{"formula": "Ca2HfZrO6", "sg": "P21/c", "xc": "r2SCAN meta-GGA", "elastic constant (C46) [GPa]": 0.4}